DFT results

Task: estimate the PBEsol+DMFT result for hexagonal InFeO3 (space group P63/mmc) (remark: not the ground state).
Answer: largest persistent d-electron local moment in the paramagnet 4.680 μ_B and max. d-shell μ_inst 4.709 μ_B

Task: estimate the PBEsol+DMFT result for Cu3Au-type NbIr3 (under 2 GPa pressure).
Answer: largest persistent d-electron local moment in the paramagnet 0.000 μ_B, max. d-shell μ_inst 1.690 μ_B and effective mass enhancement 1.011

Task: estimate the PBEsol+DMFT result for Pb2CrO4 (space group I4/mmm, No. 139).
Answer: largest persistent d-electron local moment in the paramagnet 1.826 μ_B, max. d-shell μ_inst 2.344 μ_B and effective mass enhancement 3.505

Q: What does PBEsol+DMFT give for Hf2MoC3 (space group P-3m1, No. 164)?
A: The largest persistent d-electron local moment in the paramagnet is 0.054 μ_B, the max. d-shell μ_inst is 1.740 μ_B and the effective mass enhancement is 1.065.

Q: What does PBEsol+DMFT give for TiPt2Se6 (space group P-3m1, No. 164)?
A: The largest persistent d-electron local moment in the paramagnet is 0.105 μ_B, the max. d-shell μ_inst is 1.463 μ_B and the effective mass enhancement is 1.102.

Q: What does PBEsol+DMFT give for Y2MnFe3Al4C2 (space group Fmmm, No. 69)?
A: The largest persistent d-electron local moment in the paramagnet is 0.573 μ_B, the max. d-shell μ_inst is 1.958 μ_B and the effective mass enhancement is 1.439.

Task: estimate the PBEsol+DMFT result for delafossite PdCoO2 (+1.5% strain along [1-100], no Poisson relaxation).
Answer: largest persistent d-electron local moment in the paramagnet 0.091 μ_B, max. d-shell μ_inst 1.035 μ_B and effective mass enhancement 1.256

Task: estimate the PBEsol+DMFT result for LiSrCuF6 (space group P312, No. 149) (under uniaxial strain of +0.75% in the [1-100] direction).
Answer: largest persistent d-electron local moment in the paramagnet 1.791 μ_B and max. d-shell μ_inst 1.839 μ_B

Task: estimate the PBEsol+DMFT result for Hf2Nb2CN3 (space group Pmmm).
Answer: largest persistent d-electron local moment in the paramagnet 0.082 μ_B, max. d-shell μ_inst 1.629 μ_B and effective mass enhancement 1.074

Q: What does PBEsol+DMFT give for MoCo2 (space group Immm)?
A: The largest persistent d-electron local moment in the paramagnet is 0.397 μ_B, the max. d-shell μ_inst is 1.769 μ_B and the effective mass enhancement is 1.663.

Task: estimate the PBEsol+DMFT result for BaFe2PAs (space group I4mm) (-0.75% uniaxial strain along [100]).
Answer: largest persistent d-electron local moment in the paramagnet 0.325 μ_B, max. d-shell μ_inst 1.762 μ_B and effective mass enhancement 1.461

Q: What does PBEsol+DMFT give for NbWSiP (space group Imm2)?
A: The largest persistent d-electron local moment in the paramagnet is 0.051 μ_B, the max. d-shell μ_inst is 1.716 μ_B and the effective mass enhancement is 1.036.